Calculated properties

* scission of surface-bound CH<sub>3</sub>C(CH<sub>2</sub>)(CH<sub>3</sub>)N into surface-bound CH<sub>3</sub>C(CH<sub>3</sub>)N and CH<sub>2</sub> on Mo(111): rev-vdW-DF2 C-C distance in the transition state (breaking bond) 1.99 Å, magnitude of the transition state's imaginary frequency (rigid slab) 373 cm-1, net Bader charge on the adsorbate in the transition state -1.44 e, zero-point correction to the forward barrier -0.05 eV
* graphite(0001), one impact of a neutral 14 eV Ar atom, incident at 45° from the normal, on a line that passes 1.42 Å from C at the top and 0.43 Å from C at the top, slab at 0 K, at the moment of the greatest force on the projectile: r2SCAN molecular dynamics (remark: one trajectory, not a mean) force on the projectile 11.4 eV/Å, distance from the projectile to the nearest C atom 2.10 Å, depth of the projectile (below the host's highest atom, negative above it) -1.76 Å, kinetic energy of the projectile 8.26 eV
* a-InGaZnO<sub>4</sub> (low density, 5.24 g/cc), Ga atom (bonded to 4 O; 3.94 Å from the defect) (the lower in shift of 2 such) at interstitial H (charge +1; as a hydroxyl; nearest metals Zn at 2.7 Å, Zn at 2.7 Å, Zn at 2.7 Å, Zn at 3.5 Å and In at 3.8 Å): r²SCAN (remark: not checked against measurements; a learned potential made the glass; without the cell's charged background, about 0.2 eV higher per unit of positive charge; with the core hole its sign may differ) initial-state Ga 1s binding-energy shift (relative to its element's mean in the defect-free film) -0.17 eV, initial-state Ga 1s binding-energy shift (relative to the same atom without the defect) -0.07 eV
* amorphous Ga-Zn mixed oxide with a molar Ga-to-Zn ratio of 2:1, O atom (bonded to 2 Ga and 1 Zn; to 2 Ga and 2 Zn without the defect; 2.92 Å from the defect) at an O vacancy holding one H (charge +1; as H on metal; the missing O was bonded to 2 Ga and 1 Zn; nearest metals Ga at 1.8 Å, Zn at 2.2 Å, Ga at 2.8 Å, Ga at 3.1 Å and Ga at 3.3 Å): HSE06 on r2SCAN geometries (remark: such values missed their lab check; a learned potential made the glass) quadrupole coupling C_Q of ¹⁷O 5.32 MHz
* native cobalt oxide, modelled as wurtzite CoO(0001) with 5.7 bridging OH/nm², reaction MoCl5 → MoCl4* + Cl* at a full inhibitor layer of acetylacetone (enol) (bound by Hacac + OH* → C5H7O2* + H2O; 2.8 per nm²), 1.40 nm² periodic slab model: optB88-vdW//r2SCAN+rVV10 (remark: not checked against measurements; its electronic state is in doubt; other bonds change too; this method nearly closes the oxide's gap) reaction energy (from the separated reactants to the adsorbed products) -2.77 eV
* atomic Cl on the mixed Al/Ni-terminated NiAl(110) surface: optB88-vdW//rev-vdW-DF2 (remark: the same calculation in rev-vdW-DF2 missed its lab check) adsorption energy (negative if bound) -3.29 eV, formation energy (against HCl(g) and H2(g)) -1.08 eV
* a free-standing (112) film of 6 cation layers cut from anatase (I41/amd) TiO2, with 1 × (O added as a peroxide) on each face per 29 Å² cell: one-shot HSE06 on r2SCAN+rVV10 orbitals and geometries (remark: not checked against measurements; one-shot gaps come out too wide in this compound; the k-mesh can miss a band edge) electron affinity (from the bulk band edge, mean of both faces) 4.89 eV
* OH-terminated a-Al<sub>2</sub>O<sub>3</sub> with 5.4 HCl/nm² adsorbed (rearranged structure), in-plane supercell area: 1.11 nm2: r2SCAN+rVV10 (remark: a rebuilt layer, which a real surface needn't reach; from a provisional projection; one patch of a glass that a learned potential made) mean Cl-Al ICOHP (added Cl bonded to 1 Al) -6.38 eV, mean Cl-Al bond order ICOBI (added Cl bonded to 1 Al) 0.74
* the gas-phase dissociation BuPO3H2⁻ → CH2CH2P(O)(OH)2⁻ (rearranged) + C2H5, parent molecule: butylphosphonic acid: ωB97M-V//ωB97X-D3(BJ) (remark: not checked against measurements; more diffuse functions might bind the anion more; the ion is at best metastable) dissociation energy at 0 K -0.08 eV
* amorphous SiO<sub>2</sub> film surface with an areal OH density of 4.1/nm², tris(acetylacetonato)iridium adsorbed on a full inhibitor layer of (dimethylamino)trimethylsilane (bound by SiMe3(NMe2) + H* → SiC3H9* + C2H7N; 2.8 per nm²), 1.45 nm² periodic slab model: rev-vdW-DF2//r2SCAN+rVV10 (remark: not checked against measurements; crowded by its periodic images; one patch of a glass that a learned potential made; the slab has a lower form) molecular adsorption energy (negative if bound) -0.79 eV
* Hf(NMe2)4 adsorbed on bare TiN(100), undissociated, 0.86 molecules/nm²: rev-vdW-DF2 shortest bond from adsorbate Hf to surface N 2.31 Å
* bare W(110), reaction Si(nBu)(OH)3 → C4H11O3Si* + H* (by C-H scission; Si(nBu)(OH)3 = butyltrihydroxysilane), 1.13 nm² cell: optB88-vdW//r2SCAN+rVV10 (remark: not checked against measurements) reaction energy (from the separated reactants to the adsorbed products, with the surface annealed) -1.95 eV